Within MACE-MPA-0 (machine-learned potential), V_{N}^{0} in B1 gallium nitride (Ga-rich limit, 32-atom supercell) is found to have a defect formation enthalpy ΔH_f of 2.45 eV.